We ran HSE06-D3(BJ)//r2SCAN+rVV10 with a ωB97M-V cluster correction on the reaction Si(SiH3)4(g) → Si(SiH3)3* + SiH3* (dissociative adsorption) at two bonded surface atoms (bare Si and bare Si) on silicon (110) passivated with hydrogen except at the sites involved (simulation box cross-sectional area: 1.25 nm2) (remark: r2SCAN+rVV10 missed its lab check on barriers) and found that its transition-state energy above the adsorbed reactants is 0.86 eV, its transition-state energy relative to the separated reactants is 0.04 eV, its ΔE‡_rev is 2.59 eV and its overall activation energy (maximum energy increase from any state to any later state) is 0.86 eV.
We ran r2SCAN+rVV10 on the reaction O-InMe2* + MeOH → O-InMe(OMe)* + CH4 (co-reactant's ligand exchange; following O-H* + InMe3 → O-InMe2* + CH4; the grafted In is bonded to one O and one OH of the surface) on (101) surface of α-cristobalite SiO2 with 4.9 Q³ silanols per nm² (simulation box cross-sectional area: 1.63 nm2) (remark: this method missed its lab check on barriers) and found that its transition-state energy above the adsorbed reactants is 1.12 eV, its transition-state energy relative to the separated reactants is 0.18 eV and its E(TS) − E(adsorbed products) is 1.30 eV.
We ran HSE06-D3(BJ)//r2SCAN+rVV10 on the reaction I* + H* → HI(g) (recombinative desorption) at facing atoms of two dimer rows (Ge-I and Ge-H) on Ge(001)-(2×1):H surface, apart from the reacting sites (slab model with a 2.56 nm² lateral cell) (remark: r2SCAN+rVV10 missed its lab check on barriers; no saddle was found) and found that its forward reaction barrier, Ea,fwd is 2.85 eV.
We ran HSE06-D3(BJ)//r2SCAN+rVV10 with a CCSD(T) cluster correction on the etch step (*N)SiF3 + H(g) → *N• + SiHF3(g) (H• breaking the last Si-N back bond, from the Si side; once the site has reacted with 2 HF) on β-Si3N4(0001) with a mixed termination of 6.0 NH2 nm⁻² and 6.0 NH nm⁻² (simulation box with 1.50 nm² in-plane area) (remark: this method missed its lab check on barriers; a lower path may exist; any barrier to the etchant's arrival is left out; semilocal DFT tends to lower or remove radicals' barriers; the saddle covers only a later part of the step) and found that its intrinsic activation barrier (referenced to the adsorbed reactants) is 1.02 eV, its transition-state energy relative to the separated reactants is 1.02 eV and its effective barrier (largest energy rise from an earlier to a later state along the pathway, including desorption) is 1.02 eV.
We ran HSE06-D3(BJ)//r2SCAN+rVV10 on the reaction O-SiH2Cl* + H2O → O-SiH2(OH)* + HCl (co-reactant's ligand exchange; following O-H* + SiH2Cl2 → O-SiH2Cl* + HCl; the grafted Si is bonded to one O of the surface) on amorphous InGaZnO4 with 6.9×10¹⁴ OH/cm² (slab model with a 1.16 nm² lateral cell) (remark: r2SCAN+rVV10 missed its lab check on barriers; one patch of a glass that a learned potential made; other bonds change too; the saddle covers only part of the step) and found that its transition-state energy relative to the adsorbed state is 1.20 eV, its transition-state energy relative to the separated reactants is 0.47 eV and its Eb,rev from an intermediate state is 1.10 eV.